First-principles data

With r²SCAN, we obtain for rhombohedral YPt₃Ga₃ in R3̄ a DOS(E_F) (with SOC) of 0.24 per eV per atom.